Within PET-OMat-S (machine-learned potential), orthorhombic SnTiBa2O6 in Pmm2, #25 (+1% axial strain in the [001] direction) is found to have an energy relative to the unstrained cell of 0.581 meV/atom and a uniaxial stress, positive in tension of 1.304 GPa.
Within MACE-MPA-0 (machine-learned potential), trigonal Fe2NaO3 in P-3m1, #164 (ε = +1.5% along [1-100], all other strain components zero) (remark: not the ground state) is found to have an energy relative to the unstrained cell of 1.612 meV/atom and a uniaxial stress, positive in tension of 3.060 GPa.
Within PET-MAD-S 1.6+D3(BJ) (machine-learned potential), orthorhombic K4Ag2AsBi in Amm2, #38 ((001) in-plane biaxial strain of +1.5%) is found to have an energy relative to the unstrained cell of 1.509 meV/atom and a mean in-plane stress, positive in tension of 0.456 GPa.
Within vdW-DF-cx, cubic ScZr3 in Pm-3m, #221 ([110], [001] shear strain component = +3.38%) (remark: doubtful: it includes the strain energy of another functional's geometry) is found to have an energy relative to the unstrained cell of 3.602 meV/atom.
Within Stillinger-Weber (force field), monoclinic ordered Hg0.5Zn0.5S0.625Se0.375 in Cm, #8 (ε = +3% along [100], all other strain components zero) is found to have an energy relative to the unstrained cell of 6.863 meV/atom and a uniaxial stress, positive in tension of 3.112 GPa.
Within PET-OMat-S (machine-learned potential), Heusler InCo2Fe (-2% axial strain in the [111] direction) is found to have an energy relative to the unstrained cell of 4.119 meV/atom and a uniaxial stress, positive in tension of -5.143 GPa.
LuYAl2O6 in R32 (+1% biaxial strain in the (10-10) plane) was studied in PET-MAD-S 1.6 (machine-learned potential) (remark: doubtful: the cells may differ in a second way, such as a distortion that only some of them made, so their differences needn't come from the stated change), where its energy relative to the unstrained cell equals -0.154 meV/atom and its mean in-plane stress, positive in tension equals 2.373 GPa.
zinc blende ZnS in F-43m, #216 (ε = +1.5% along [111], all other strain components zero) was studied in PBE+D3(BJ), where its energy relative to the unstrained cell equals 1.912 meV/atom and its uniaxial stress, positive in tension equals 1.985 GPa.
monoclinic Fe3Mn in P2/m, #10 ([001], [010] shear strain component = +1.12%) was studied in PET-OMat-S (machine-learned potential), where its energy relative to the unstrained cell equals 0.461 meV/atom and its shear stress equals 1.173 GPa.
Within PET-OMat-S (machine-learned potential), Hf3VAlSi3 in Pm (+2.4% uniaxial strain along [010]) is found to have an energy relative to the unstrained cell of 5.167 meV/atom and a uniaxial stress, positive in tension of 4.076 GPa.
monoclinic ordered Hf0.25Ti0.75O2 in C2/m, #12 (-1.6% axial strain in the [001] direction) was studied in PET-OMat-S (machine-learned potential), where its energy relative to the unstrained cell equals 1.271 meV/atom and its uniaxial stress, positive in tension equals -2.296 GPa.
orthorhombic Cu2NiCo2 in Imm2, #44 ((010) in-plane biaxial strain of -0.5%) was studied in MACE-MPA-0 (machine-learned potential), where its energy relative to the unstrained cell equals 0.426 meV/atom and its mean in-plane stress, positive in tension equals -1.226 GPa.